r2SCAN gives a sheet of GeSb2S2Te2 (-0.8% biaxial strain in its plane) a hole effective mass (harmonic mean over directions) of 2.933 m_e.
PBE gives an ultrathin sheet of HfSn3S4Se4 a length of lattice vector a of 3.761 Å, a b of 13.11 Å, a ⟨dNN⟩ of 2.632 Å and a thickness between the outermost atoms of 3.317 Å.